DFT results

We ran DFT (PBE) on the (11-20) facet of rhombohedral CdInAlO4 [R3m] (t_film = 8.4 Å) and found that its surface energy per unit area is 0.76 J/m².

When the (11-20) facet of trigonal In2CO [P3m1] (t_film = 3.7 Å) is calculated with DFT (PBE), the surface energy per unit area is 0.71 J/m².

When the (010) facet of monoclinic GeZrO4 [P21/m] (t_film = 7.4 Å) is calculated with WC (remark: doubtful: it includes the strain energy of another functional's geometry), the surface energy per unit area is 0.78 J/m².

When the (11-20) facet of hexagonal TaInS2 [P-6m2] (t_film = 8.3 Å) is calculated with DFT (PBEsol) (remark: doubtful: it includes the strain energy of another functional's geometry), the surface energy per unit area is 1.34 J/m².

We ran PET-MAD-S 1.6 (machine-learned potential) on the (010) facet of orthorhombic Rb2NiTe2 [Immm] (t_film = 8.2 Å) and found that its surface energy per unit area is 0.40 J/m².

When the (010) facet of MnP-type chromium phosphide (t_film = 7.5 Å) is calculated with DFT (PBE) (remark: doubtful: it includes the strain energy of another functional's geometry), the surface energy per unit area is 2.12 J/m².

We ran MACE-MPA-0 (machine-learned potential) on the (010) facet of orthorhombic CoCuSi2 [Pmc21] (t_film = 16.9 Å) and found that its surface energy per unit area is 1.43 J/m².

When the (100) facet of tetragonal NbCoNiSi2 [I-4m2] (t_film = 7.1 Å) is calculated with DFT (PBE) (remark: doubtful: it includes the strain energy of another functional's geometry), the surface energy per unit area is 2.44 J/m².

When the (111) surface of LiGa3 [Pm-3m] (9.3 Å film) is calculated with vdW-DF-cx (remark: doubtful: it includes the strain energy of another functional's geometry), the surface energy per unit area is 0.70 J/m².

We ran PET-MAD-S 1.6 (machine-learned potential) on the (001) facet of orthorhombic ThRu2B2 [Fddd] (t_film = 7.5 Å) and found that its surface energy per unit area is 2.25 J/m².

We ran DFT (PBEsol) on the (001) facet of pyrite-type silicon diphosphide (t_film = 8.5 Å) and found that its surface energy per unit area is 0.74 J/m².

We ran DFT (LDA) on the (010) facet of monoclinic ScCu2AlO4 [C2/m] (t_film = 6.1 Å) (remark: doubtful: it includes the strain energy of another functional's geometry) and found that its surface energy per unit area is 1.18 J/m².

When the (100) surface of TaNb3N4 [Imm2] (7.3 Å film) is calculated with PET-MAD-S 1.6 (machine-learned potential), the surface energy per unit area is 3.36 J/m².

When the (11-20) facet of rhombohedral Ga3Al2P5 [R3m] (t_film = 7.7 Å) is calculated with PET-MAD-S 1.6 (machine-learned potential), the surface energy per unit area is 0.92 J/m².

We ran PET-OMAD-S (machine-learned potential) on the (001) facet of orthorhombic W2MoSi6 [C222] (t_film = 6.6 Å) and found that its surface energy per unit area is 2.05 J/m².

We ran LDA (VWN) on the (110) facet of antifluorite lithium sulfide [Fm-3m] (t_film = 8.1 Å) (remark: doubtful: it includes the strain energy of another functional's geometry) and found that its surface energy per unit area is 0.63 J/m².

In the lab, Ag (Fm-3m) shows a mean surface energy of 1.14 J/m². When the (0001) facet of 4H hexagonal silver (t_film = 7.0 Å) is calculated with SCC-DFTB (tight binding), the surface energy per unit area is 1.11 J/m².

We ran DFT (PBEsol) on the (101) facet of tetragonal AuTl2 [I4/mcm] (t_film = 4.4 Å) and found that its surface energy per unit area is 0.48 J/m².

When the (10-10) facet of hexagonal iron(II) selenide (FeSe) [P63/mmc] (t_film = 9.7 Å) is calculated with MACE-MPA-0 (machine-learned potential), the surface energy per unit area is 0.44 J/m².

We ran revPBE on the (10-11) surface of Ni3S2 [R32] (12.0 Å film) and found that its surface energy per unit area is 0.64 J/m².

We ran DFT (r2SCAN) on the (10-10) surface of In3Al3SbP2As3 [P31m] (18.6 Å film) and found that its surface energy per unit area is 0.61 J/m².

When the (001) surface of ferruccite (NaBF4) [Cmcm] (10.3 Å film) is calculated with DFT (PBEsol), the surface energy per unit area is 0.12 J/m².

We ran DFT (PBEsol) on the (001) facet of reidite (zirconium silicate) (t_film = 5.2 Å) and found that its surface energy per unit area is 1.06 J/m².

When the (111) surface of Cu2O [Pn-3m] (7.3 Å film) is calculated with AM05, the surface energy per unit area is 0.96 J/m².